Calculated properties

HSE06+D3 predicts that a 2D form of Pt$_2$SnSe$_6$ in P$\bar{3}$1m (number of layers: 1) has a computed band gap E$_g$ of 2.28 eV.
hybrid DFT (HSE06) gives a (100) slab of NiPd$_2$ in C2/m (t$_{film}$ = 9.8 Å) a computed band gap E$_g$ of 0.00 eV.
HSE12s predicts that a (110) slab of AgYBaSe$_3$ in Cmcm (t$_{film}$ = 8.1 Å) has a computed band gap E$_g$ of 2.70 eV.
HSEsol+SOC gives a (111)-oriented film of Ti$_3$Te (~7 Å thick, outermost Ti replaced by Hf) (remark: doubtful) a computed band gap E$_g$ of 0.24 eV.
hybrid DFT (HSE06) predicts that a (010) slab of Al$_5$Cu$_2$CoRh$_2$ in Amm2 (t$_{film}$ = 4.2 Å) has a computed band gap E$_g$ of 0.00 eV.
hybrid DFT (HSE06) gives Na2 Sb1 Sc1 Se4 in P2/m a computed band gap E$_g$ of 1.82 eV.
HSEsol gives a (010) slab of Cd$_3$S$_2$Se in Cc (t$_{film}$ = 3.6 Å) a computed band gap E$_g$ of 2.82 eV.
HSE06@PBE gives a (100) slab of CdSeO$_4$ in Pmn2$_1$ (t$_{film}$ = 9.9 Å) a computed band gap E$_g$ of 4.02 eV.
DFT (r2SCAN) predicts that the (10-10) surface of Mg4AuZn3 in R-3m (4.0 Å film) has a computed band gap E$_g$ of 0.00 eV.
DFT-PBEsol predicts that the (010) surface of InGa4As4Sb in Cm (4.1 Å film) has a computed band gap E$_g$ of 1.34 eV.
HSE12s gives Al$_4$SiN$_2$S in Fmm2 a computed band gap E$_g$ of 0.00 eV.
hybrid DFT (HSE06) gives BaAu3In3 in Pmmn a computed band gap E$_g$ of 0.00 eV.
DFT-PBEsol gives a (11$\bar{2}$0) slab of hexagonal Ta$_2$N in P$\bar{3}$1m (t$_{film}$ = 10.5 Å) a computed band gap E$_g$ of 0.00 eV. In the lab, bulk Ta2N (phase not stated) shows a band gap of 0 eV (metallic, no gap).
HISS+SOC gives a (10-10) film of Sc3Ru2NiSn3 (about 13 Å thick (on the ordered crystal's own axes), with Ti for the outermost Sc) a computed band gap E$_g$ of 0.00 eV.
DFT (r2SCAN) predicts that a (101) slab of V$_4$SiSb$_2$ in I4/mcm (t$_{film}$ = 10.5 Å) has a computed band gap E$_g$ of 0.00 eV.
hybrid DFT (HSE06) predicts that the (110) surface of NiAu2 in I4/mmm (4.0 Å film) has a computed band gap E$_g$ of 0.00 eV.
hybrid DFT (HSE06) gives the (010) surface of Cs2Pb2STe2 in C2/m (5.2 Å film) a computed band gap E$_g$ of 2.22 eV.
DFT (r2SCAN) predicts that a (100) slab of InCuAuPt in I$\bar{4}$m2 (t$_{film}$ = 6.0 Å) has a computed band gap E$_g$ of 0.00 eV.
hybrid DFT (HSE06) predicts that a (110) slab of MoW$_2$Nb in Fm$\bar{3}$m (t$_{film}$ = 4.5 Å) has a computed band gap E$_g$ of 0.00 eV.
PBEsol+DMFT predicts that AgCu$_2$LiO$_4$ in Pmm2 has a computed band gap E$_g$ of 0.00 eV.
DFT (LDA) gives MgTi4InN2 in P-6m2 a computed band gap E$_g$ of 0.00 eV.
RS-DDH predicts that Mg$_5$SrO$_6$ in C2/m has a computed band gap E$_g$ of 6.70 eV.
r²SCAN+D3(BJ) gives a sheet of VS2 in Cmce (1 layer) a computed band gap E$_g$ of 0.48 eV.
hybrid DFT (HSE06) predicts that a (010) slab of Sc$_2$Te$_3$ in P2$_1$/m (t$_{film}$ = 6.1 Å) has a computed band gap E$_g$ of 1.47 eV.
DFT-PBEsol gives the (100) surface of Ag2Al2SSe3 in C2 (5.4 Å film) a computed band gap E$_g$ of 1.11 eV.
hybrid DFT (HSE06) gives Ta$_2$Y$_2$C$_3$ in C2/m a computed band gap E$_g$ of 0.00 eV.
sX-LDA gives a (010) slab of RbCO$_2$ in Pbam (t$_{film}$ = 22.6 Å) a computed band gap E$_g$ of 0.00 eV.
DFT (r2SCAN) gives a (11$\bar{2}$0) slab of TlY$_2$CsSe$_4$ in P$\bar{6}$m2 (t$_{film}$ = 8.3 Å) a computed band gap E$_g$ of 2.41 eV.
DFT (LDA) predicts that a (10$\bar{1}$1) slab of IrRu$_2$O$_6$ in P$\bar{3}$m1 (t$_{film}$ = 11.2 Å) has a computed band gap E$_g$ of 0.00 eV.
hybrid DFT (HSE06) gives a (100) slab of PtMg$_2$SrSi in I4mm (t$_{film}$ = 8.8 Å) a computed band gap E$_g$ of 0.00 eV.
WC gives Ag$_4$Pt$_5$ in I4/mmm a computed band gap E$_g$ of 0.00 eV.
hybrid DFT (HSE06) predicts that the (010) surface of Ni2AlP in P21/c (8.2 Å film) has a computed band gap E$_g$ of 0.00 eV.